DFT results

bare TiN(100), C atom (in C11H10Co2O5; bonded to O and Co; one of 4 alike) of the adsorbed product of the step CCTBA → CO* + C11H10Co2O5* (CCTBA dissociates at its Co-C bond), coverage 0.86 per nm² by r2SCAN+rVV10 (remark: the product may have lower forms) → interatomic distance between bonded C and O atoms 1.18 angstrom, interatomic distance between bonded C and Co atoms 1.72 angstrom, height relative to the topmost heavy atom of the surface before adsorption 3.0 angstrom
HfZrO4 (space group Pc), C on O's site next to Y on Zr's site, polar orthorhombic phase, Hf and Zr in alternate (001) planes, charge -1, at a 4-fold site of O, C1 symmetry by PBEsol at r2SCAN's lattice → C–O bond length at the defect 1.556 angstrom
surface-hydroxylated (0001) α-Al2O3 (areal density of bridging OH = 15.3 nm⁻²), C atom (in a molecule with no bond to the surface; bonded to O and Co; one of 6 alike) of intact adsorbed dicobalt hexacarbonyl tert-butylacetylene, θ = 0.73 nm⁻² by r2SCAN+rVV10 → interatomic distance between bonded C and O atoms 1.14 angstrom, interatomic distance between bonded C and Co atoms 1.79 angstrom, height relative to the topmost heavy atom of the surface before adsorption 3.3 angstrom
silicon (100) surface (2×1) whose dimers each carry one hydrogen atom and one OH group, with all the groups on the same side of the row, C atom (in C3HCoNO4; bonded to O and Co; one of 3 alike) of reacted Co(CO)3(NO) (turned into C3HCoNO4 (with H from the slab, on Si)), θ = 0.85 nm⁻² by r2SCAN+rVV10 (remark: the surface is metastable, as it has a lower form; other products may be lower) → interatomic distance between bonded C and O atoms 1.14 angstrom, interatomic distance between bonded C and Co atoms 1.77 angstrom, height relative to the topmost heavy atom of the surface before adsorption 2.3 angstrom
AlN(0001) with 75% F coverage relative to the top-layer Al sites, C atom (bonded to O, and to Al of the surface) of intact adsorbed CO, θ = 1.00 nm⁻² by r2SCAN+rVV10 (remark: the slab has an unscreened polarization field; a bond of the surface opens) → interatomic distance between bonded C and O atoms 1.12 angstrom, r(C_ads–Al_surf) 2.12 angstrom, height relative to the topmost heavy atom of the surface before adsorption 0.3 angstrom
Mo(110)-(2×1) with 0.5 ML of O in threefold hollow sites, C atom (in C12H10Co2O6; bonded to O, C and 2 Co) of reacted dicobalt hexacarbonyl tert-butylacetylene (rearranged), θ = 0.55 nm⁻² by r2SCAN+rVV10 (remark: other products may be lower) → interatomic distance between bonded C and O atoms 1.32 angstrom, carbon–carbon bond length 1.43 angstrom, min. C-Co bond distance 1.97 angstrom, d_max(C–Co) 2.19 angstrom, height relative to the topmost heavy atom of the surface before adsorption 1.5 angstrom
surface-hydroxylated m-HfO2(-111) (2.3 OH_t and 2.3 OH_br per nm²), C atom (bonded to O and 2 C; one of 2 alike) of intact adsorbed 2,2,6,6-tetramethyl-3,5-heptanedione (enol), θ = 0.57 nm⁻² by r2SCAN+rVV10 (remark: at best metastable, as a reacted form is lower) → interatomic distance between bonded C and O atoms 1.33 angstrom, smallest bonded C–C distance 1.37 angstrom, upper end of the C–C bond-length range 1.51 angstrom, height relative to the topmost heavy atom of the surface before adsorption 1.9 angstrom
bare RuAl(110), C atom (bonded to O and Co, and to Ru of the surface; one of 2 alike) of intact adsorbed dicobalt hexacarbonyl tert-butylacetylene, coverage 1.00 per nm² by r2SCAN+rVV10 (remark: partly dissociated, with a bond stretched by over 18%; at best metastable, as a reacted form is lower) → interatomic distance between bonded C and O atoms 1.20 angstrom, interatomic distance between bonded C and Co atoms 1.90 angstrom, r(C_ads–Ru_surf) 1.98 angstrom, height relative to the topmost heavy atom of the surface before adsorption 1.8 angstrom
bixbyite In2O3 (space group Ia-3), C on O's site next to Ti on In's site, charge +2, C1 symmetry by PBEsol at r2SCAN's lattice → C–O bond length at the defect 1.372 angstrom